r²SCAN run on Ba7SnV16O40(SeO3)8 (Pm) finished: density = 4.37 g/cm³, energy above competing phases = 19 meV/atom, cohesive energy = 5.33 eV/atom
r²SCAN run on Mg7Hg8TcSe8S8 (R3m) finished: density = 5.49 g/cm³, energy above competing phases = 147 meV/atom, cohesive energy = 2.82 eV/atom
r2SCAN+U run on Ba4CeMn3(PO4)8 (C2/m) finished: density = 4.03 g/cm³, energy above competing phases = 31 meV/atom
r²SCAN run on Ag4Zn3 (I4/mmm) finished: density = 9.39 g/cm³, energy above competing phases = 19 meV/atom, cohesive energy = 2.30 eV/atom, states at Fermi level = 0.26 per eV per atom
r²SCAN run on LaV2CP2 (P4/mmm) finished: density = 5.90 g/cm³, energy above competing phases = 226 meV/atom, cohesive energy = 5.51 eV/atom, states at Fermi level = 0.47 per eV per atom
HSE06 run on Ba2PdSe3 (Immm) finished: density = 5.62 g/cm³, energy above competing phases = 74 meV/atom
r2SCAN+rVV10 run on olivine-type Mg2SnSe4 finished: density = 4.60 g/cm³, energy above competing phases = 10 meV/atom, cohesive energy = 3.57 eV/atom
r²SCAN run on CdAl2S4 (Pnma) finished: density = 3.07 g/cm³, energy above competing phases = 29 meV/atom, cohesive energy = 4.00 eV/atom; vs measured: CdAl2S4 (I-4): density 3.04 g/cm³ (direct experimental density, not x-ray)
r2SCAN+U+rVV10 run on Na2Co5O10 (P21/m) finished: density = 4.46 g/cm³, energy above competing phases = 29 meV/atom
r²SCAN run on Ag3Mg2TaO6 (P63/mcm) finished: density = 6.99 g/cm³, energy above competing phases = -26 meV/atom, cohesive energy = 5.10 eV/atom
r²SCAN run on WPt3 (Cm) finished: density = 21.00 g/cm³, energy above competing phases = 0 meV/atom, cohesive energy = 6.54 eV/atom, states at Fermi level = 0.49 per eV per atom
r2SCAN+rVV10 run on Cs3Zn2InBi3 (Pmmn) finished: density = 6.34 g/cm³, energy above competing phases = 34 meV/atom, cohesive energy = 2.15 eV/atom, states at Fermi level = 0.13 per eV per atom
r²SCAN run on Sc12Hf6Ti6C17 (P-3m1) finished: density = 5.92 g/cm³, energy above competing phases = 63 meV/atom, cohesive energy = 6.73 eV/atom, states at Fermi level = 0.37 per eV per atom
r2SCAN+U+rVV10 run on GeMoO5 (P4/n) finished: density = 4.91 g/cm³, energy above competing phases = 63 meV/atom
r²SCAN run on RbZr2O2N (P63/mmc) finished: density = 6.16 g/cm³, energy above competing phases = 115 meV/atom, cohesive energy = 6.17 eV/atom, states at Fermi level = 0.25 per eV per atom
r²SCAN run on Ac3Cu3P4 (R-3m) finished: density = 7.34 g/cm³, energy above competing phases = 79 meV/atom, cohesive energy = 4.61 eV/atom
r²SCAN run on Ti2Pt3AuAl14 (I4/mmm) finished: density = 6.26 g/cm³, energy above competing phases = 13 meV/atom, cohesive energy = 4.68 eV/atom, states at Fermi level = 0.29 per eV per atom
r²SCAN run on Y6Ge2SiS14 (P3) finished: density = 3.93 g/cm³, energy above competing phases = 26 meV/atom, cohesive energy = 5.14 eV/atom
r2SCAN+rVV10 run on Cs3Ga6Ge7As4 (F-43m) finished: density = 5.52 g/cm³, energy above competing phases = 49 meV/atom, cohesive energy = 3.33 eV/atom, states at Fermi level = 0.10 per eV per atom
r²SCAN run on monoclinic AgO finished: density = 7.60 g/cm³, energy above competing phases = -34 meV/atom, cohesive energy = 3.01 eV/atom; vs measured: density 7.44 g/cm³ (298 K)
r²SCAN run on rutile HfO2 finished: density = 9.29 g/cm³, energy above competing phases = 44 meV/atom, cohesive energy = 7.81 eV/atom; vs measured: HfO2 (phase not stated): cohesive energy 7.815 eV per atom (heats of formation); HfO2 (tetragonal, P42/nmc): density 10 g/cm³
r2SCAN+rVV10 run on NaNdCoSi (P4/nmm) finished: density = 4.35 g/cm³, energy above competing phases = 34 meV/atom, states at Fermi level = 0.33 per eV per atom
r²SCAN run on rhombohedral BiFeO3 finished: density = 8.34 g/cm³, energy above competing phases = 8 meV/atom, cohesive energy = 4.57 eV/atom; vs measured: density 8.33 g/cm³ (rhombohedral R3c, powder, X-ray density, XRD Rietveld)
r2SCAN+rVV10 run on In2GaAl9Sb12 (Pm) finished: density = 4.63 g/cm³, energy above competing phases = 6 meV/atom, cohesive energy = 3.37 eV/atom